First-principles data

P63/mmc MoTe2(0001) on Pnnm OsP2(010) by r2SCAN+rVV10 → W_sep 0.53 J m-2, minimum distance across the interface d_min 3.05 angstrom, interfacial dipole -0.65 eV
Pm-3m FeCo(110) on R-3c IrF3(10-14) by r2SCAN+rVV10 (remark: this method failed a lab check: work of separation) → W_sep 3.34 J m-2
AlInP₂(100) (P4̄m2) [zincblende (110)] covered by Sr₂NBr(101̄4) (R3̄m) by r2SCAN+rVV10 → W_sep 1.40 J m-2, minimum distance across the interface d_min 1.73 angstrom, interfacial dipole -1.90 eV
interface between Ag(111) and HfO₂(100) (polar orthorhombic hafnia structure) by r2SCAN+rVV10 (remark: this method failed a lab check: a work of adhesion's change between two substrates) → W_sep 0.69 J m-2, W_ad (capped at 2γ_metal) 0.69 J m-2, equilibrium wetting angle θ_eq 117 °
MgO(100) (Fm3̄m) covered by RhSi(100) (P2₁3) by r2SCAN+rVV10 (remark: this method failed a lab check: work of separation) → W_sep 0.84 J m-2
P63/mmc Ti2AlC(0001) on Pmn21 Cu2HgSiS4(010) by r2SCAN+rVV10 (remark: this method failed a lab check: work of separation) → W_sep 3.03 J m-2
AgAlS₂(101) (I4̄2d) covered by CaS(100) (Fm3̄m) by r2SCAN+rVV10 → W_sep 0.54 J m-2, minimum distance across the interface d_min 2.48 angstrom, interfacial dipole -1.20 eV
Tl(0001) on ZrC(001) (rock salt structure) by r2SCAN+rVV10 → W_sep 1.17 J m-2, W_ad (capped at 2γ_metal) 0.94 J m-2, equilibrium wetting angle θ_eq 0 °, interlayer distance at the interface 2.66 angstrom
BN(0001) (P6₃/mmc) covered by HfS₂(0001) (P3̄m1) by r2SCAN+rVV10 → W_sep 0.30 J m-2, minimum distance across the interface d_min 3.34 angstrom, interfacial dipole 0.24 eV
Ti₃AlC(110) (Pm3̄m) covered by FeRh(110) (Pm3̄m) by r2SCAN+rVV10 → W_sep 4.44 J m-2, minimum distance across the interface d_min 2.58 angstrom
Cu₂GeSe₃(010) (Cc) covered by ZrIr₃(110) (Pm3̄m) by r2SCAN+rVV10 (remark: this method failed a lab check: work of separation) → W_sep 3.08 J m-2
interface between Tl(0001) and W-terminated WC(0001) (tungsten carbide structure) by r2SCAN+rVV10 → W_sep 2.09 J m-2, W_ad (capped at 2γ_metal) 0.94 J m-2, equilibrium wetting angle θ_eq 0 °, interlayer distance at the interface 2.55 angstrom
interface between Ba(110) and Ta-terminated TaN(101̄2) (tungsten carbide structure) by r2SCAN+rVV10 (remark: this method failed its lab check) → W_sep 1.94 J m-2, W_ad (capped at 2γ_metal) 0.80 J m-2, equilibrium wetting angle θ_eq 0 °
HfSe₃(001) (P2₁/m) covered by ScVO₄(101) (I4₁/amd) by r2SCAN+rVV10 → W_sep 0.38 J m-2, minimum distance across the interface d_min 3.04 angstrom, interfacial dipole 0.49 eV
RuAl₂(001) (Fddd) covered by Mg₃Sb₂(101̄1) (P3̄m1) by r2SCAN+rVV10 → W_sep 1.45 J m-2, minimum distance across the interface d_min 2.71 angstrom, interfacial dipole -1.49 eV
ThP(100) (Fm3̄m) covered by Nb₂C(100) (Pnma) by r2SCAN+rVV10 → W_sep 2.45 J m-2, minimum distance across the interface d_min 2.43 angstrom, CPD 0.72 eV
Pnma BaCl2(100) on P42/mnm SnO2(100) by r2SCAN+rVV10 → W_sep 0.92 J m-2, minimum distance across the interface d_min 2.53 angstrom, interfacial dipole -0.89 eV
BaZrO₃(100) (Pm3̄m) covered by Co₃O₄(100) (Fd3̄m) by r2SCAN+rVV10 → W_sep 2.19 J m-2, minimum distance across the interface d_min 1.80 angstrom, interfacial dipole 0.27 eV
InSe(0001) (R3m) covered by Ba₃In₂O₆(001) (I4/mmm) by r2SCAN+rVV10 → W_sep 0.31 J m-2, minimum distance across the interface d_min 3.17 angstrom, interfacial dipole -0.42 eV
HoNiSb(110) (F4̄3m) covered by HfGeTe₄(010) (Cmc2₁) by r2SCAN+rVV10 → W_sep 0.74 J m-2, minimum distance across the interface d_min 2.46 angstrom, interfacial dipole 0.78 eV
BaSrTi₂O₆(110) (I4mm) [perovskite (100)] covered by MnPt(001) (P4/mmm) by r2SCAN+rVV10 (remark: this method failed a lab check: work of separation) → W_sep 2.37 J m-2
P63/mmc Os(10-10) on I4/mmm Bi2O2Se(112) by r2SCAN+rVV10 (remark: this method failed a lab check: work of separation) → W_sep 2.19 J m-2
interface between Ca(111) and Ga-terminated Ti₂GaC(0001) (211 MAX structure) by r2SCAN+rVV10 → W_sep 2.11 J m-2, W_ad (capped at 2γ_metal) 1.12 J m-2, equilibrium wetting angle θ_eq 0 °, interlayer distance at the interface 2.13 angstrom
Pd(111) (Fm3̄m) covered by TiSe₂(0001) (P3̄m1) by r2SCAN+rVV10 → W_sep 1.57 J m-2, minimum distance across the interface d_min 2.38 angstrom, CPD 0.29 eV